Simulation summary

Y4Ir7Ge6 (Im-3m) by r2SCAN+rVV10 => magnetic moment 0.00 Bohr magnetons per atom
AuInSe2 (#9) by DD-r2SCANH with spin-orbit coupling => computed band-gap energy 2.35 eV
Cs2CdGeTe4 (I-42m) by r2SCAN+rVV10 => modulus of elasticity in shear 10 GPa, Young's modulus of elasticity 26 GPa
Sc5SbTe4 (#166) by vdW-DF3-opt2 => volume per atom 25.1 Å³/atom
ScAl3N4 (#31), temperature: 300 by r²SCAN => κL,c(300 K) from DFT (r2SCAN) + phonon BTE 67.38 W m-1 K-1
Ag2MgSiSe4 (#121) by r²SCAN => maximum directional lattice thermal conductivity at room temperature from the Boltzmann transport equation with r2SCAN 0.92 W m-1 K-1, lattice contribution to the thermal conductivity at room temperature (directional average, single isotope per element, r2SCAN + BTE) 0.84 W m-1 K-1, relative weight of four-phonon processes in the scattering of heat-conducting phonons at room temperature (r2SCAN Boltzmann transport) 29.2 %, phonon mean free path at 50% cumulative lattice thermal conductivity at room temperature (BTE, r2SCAN) 4.8 nm, lattice thermal conductivity κa at room temperature from r2SCAN BTE calculations 0.92 W m-1 K-1, κL along b at room temperature (r2SCAN, phonon BTE) 0.92 W m-1 K-1
η-carbide-type Ti4Ni2O, (311) facet by r²SCAN => specific surface energy 2.40 J/m^2
Hf4Zr3N8 (#12) by r²SCAN => resistivity ρ at 300 K 19.4 μΩ cm
chalcopyrite BeSiAs2 (#122) by Boltzmann equation in r2SCAN => wave-like tunneling fraction of the lattice thermal conductivity at room temperature calculated with r2SCAN 0.36 %, κL anisotropy (max/min) at room temperature from the r²SCAN phonon BTE 1.01, 300 K lattice thermal conductivity (LTC) in the lowest-κ direction from r2SCAN Boltzmann transport calculations 122.68 W m-1 K-1, mode-averaged phonon linewidth normalized by frequency at room temperature with the r2SCAN meta-GGA 0.2 %, direction-averaged lattice contribution to the thermal conductivity at room temperature from Boltzmann transport theory at the r2SCAN level 123.29 W m-1 K-1
LiSb2Te4 (#166) by isotropic Eliashberg theory in PBEsol, with spin-orbit coupling => superconducting transition temperature from isotropic Eliashberg theory including spin-orbit coupling 0.4 K
Y3Ga3Al2SnO14 (#150) by r²SCAN => ΔHf -2.89 eV per atom
Li2RhGa (#216) by r²SCAN => lowest principal value of ρe-ph at room temperature from r2SCAN with any correction for spin-orbit interaction 8.26 μΩ cm
olivine-type Ca2GeS4 by HSE06 => computed smallest valence-to-conduction band separation at the same k-point 3.75 eV, computed band-gap energy (incl. SOC) 3.68 eV
LiNiSbO4 (#74) by r2SCAN+U => largest site-resolved magnetic moment 1.69 μ_B, spontaneous magnetization 0.00 T, energy gain of the FM state over the most stable alternative spin configuration -5 meV per magnetic atom
Sr(IO3)2·H2O (#14), gap: HSE06, wavelength: 589, thickness: 500 by r2SCAN with independent particles and HSE06's gap, at 589 nm => sub-direct-gap refractive index n(589 nm) 1.843, double refraction at 589 nm (if that is longer than the direct-gap wavelength) 0.080
SrPtSn3 (#107), wavelength: 827, thickness: 10 by r²SCAN => lowest plasma energy ħω_p over all polarisations 3.83 eV, intermediate principal plasma energy normalized to the largest 1, reflectance at 827 nm 59 %, localized surface plasmon resonance quality factor −ε1/ε2 at 827 nm 0.03, L* value 79, a* (redness/greenness) 0.00
Li2ZrS3 (#12) by HSE06 => computed smallest valence-to-conduction band separation at the same k-point 2.32 eV
Li6MgPb2 (P-3m1) by r2SCAN, from the Fermi surface => average plasma frequency ωp 3.13 eV
DyTiFe5Co6 (#44), (001) facet by r²SCAN => specific surface energy 2.25 J/m^2
NaCu2O2 (#62) by r²SCAN => ΔHf -1.00 eV per atom
BaRh2Zn3 (#191), spin-orbit: if heavy by r2SCAN with the coupling to phonons => Sommerfeld constant from r2SCAN with any spin-orbit coupling correction included 4.03 mJ/(mol K²)
In2BP3O12 (#176) by r2SCANh => static dielectric constant κ 6.0
Zr2TiN (#71) by anisotropic Eliashberg theory in r2SCAN => Tc (anisotropic Eliashberg, r2SCAN, any SOC correction included) 0.3 K
CaZnF4 (#88) by r²SCAN => ε_inf 2.28